Computed values

| formula | space group | case | method | result |
|---|---|---|---|---|
| Bi₇Cu₄Ni₂Sn | Pm | - | r²SCAN | electronic density of states near the Fermi level (within about 0.4 eV) 0.419 states/eV per atom |
| Cu₂SnTe₃ | Cm | Imm2 ordered phase | GGA-PBEsol | electronic density of states near the Fermi level (within about 0.4 eV) 0.233 states/eV per atom |
| C₃SiZr₈ | R3̄m | at 12 gigapascals | AM05 | electronic density of states near the Fermi level (within about 0.4 eV) 0.563 states/eV per atom |
| C₃NSi₂Ti₈ | Cm | sheared by +1.5% between the [001] and [010] axes | HSE06 | electronic density of states near the Fermi level (within about 0.4 eV) 0.322 states/eV per atom; strain energy per atom 1.423 meV atom⁻¹; stress in shear 2.457 GPa |